Calculated properties

We ran HSE06 on r²SCAN geometries on an O atom (bonded to 2 In, 1 Ga and 1 Zn at 2.00 to 2.24 Å) in amorphous oxide with a metal composition of In:Ga:Zn = 4:1:1 (defect-free, quenched sample 6) (remark: such values missed their lab check; a learned potential made the glass) and found that its ¹⁷O quadrupolar coupling constant C_Q is -3.35 MHz.

When a F interstitial in diamond (carbon) (charge -1, no free-carrier scattering, 1e20 defects/cm³) is calculated with r²SCAN + T-matrix and Boltzmann transport (remark: this method missed its lab check on dopants that give free carriers; may not be converged in the phonon mesh; rough, as an atom is too loosely held to be harmonic), the lattice thermal conductivity at 300 K with defect scattering from force-constant changes only (defect mass neglected) is 630 W m⁻¹ K⁻¹.

We ran rev-vdW-DF2 on the reaction N2H4* → NH2NH* + H* on Mo(110) precovered with 5.3 Cl per nm² (1.12 nm² cell) (remark: the layer rearranges into a higher form than its reference, and a lower one may exist) and found that its N-H bond length in the transition state (breaking bond) is 1.42 Å, its abs(ν_imag) at the TS, rigid slab is 1321 cm-1, its Bader charge on the adsorbate in the transition state (net) is -0.33 e and its zero-point energy correction to the forward activation energy is -0.22 eV.

We ran r2SCAN on diffusion of Nb-site Mg via Nb vacancies in body-centered cubic niobium (path: the lowest for long-range travel) (remark: a rival form or path lies close; the same calculation in PBEsol missed its lab check) and found that its minimum eigenvalue of ΔPij = Pij(saddle) − ⟨Pij(ground state)⟩, averaged over orientations, P being the elastic dipole tensor (positive for expansion) is -5.2 eV, its middle principal value of the elastic dipole difference between the transition state and the orientational average of the ground state, positive for expansion is 1.1 eV and its highest principal value of the activation elastic dipole tensor (saddle point minus orientation-averaged ground state, positive for expansion) is 2.4 eV.

When the gas-phase reaction TiCl3I + HI → TiCl2I2 + HCl is calculated with ωB97M-V//ωB97X-D3(BJ), the quantum tunnelling correction factor at 100 °C from the Eckart model for the highest transition state is 1.3, the quantum tunnelling correction factor at 200 °C from the Eckart model for the highest transition state is 1.2, the quantum tunnelling correction factor at 300 °C from the Eckart model for the highest transition state is 1.1 and the quantum tunnelling correction factor at 400 °C from the Eckart model for the highest transition state is 1.1.

When Co/Zr(0001) (single adatom) is calculated with transition-state theory on RPBE with PBEsol's prefactor (remark: the same calculation in r2SCAN+rVV10 missed its lab check on barriers; the adatom is metastable, as it's lower once it enters or rearranges the surface; the program warned about an electronic state; functionals disagree on its spin; the slab's magnetism may be an artefact), the hopping rate per path in the easiest direction at 25 °C is 2e+07 s⁻¹, the hopping rate per path in the easiest direction at 100 °C is 2.3e+08 s⁻¹, the hopping rate per path in the easiest direction at 250 °C is 3.6e+09 s⁻¹ and the hopping rate per path in the easiest direction at 400 °C is 1.7e+10 s⁻¹.

We ran r2SCAN on an Ag dopant on a Rh site in rhodium silicide in Pnma (remark: not checked against measurements) and found that its dissolution energy of Ag with elemental bulk Ag and Rh as reference states is 2.36 eV.

We ran HSE06 on C in place of Si close to the boundary between the Al2O3 film and the 4H-SiC(0001) substrate (3.4 Å into the 4H-SiC from interface 1, the Si face, (0001), of 4H-SiC against Al2O3, at a site bonded to 4 C) (remark: one site in one model; shallow levels aren't counted) and found that its equilibrium defect charge for any Fermi-level position in the band gap of 4H-SiC is 0.00 e.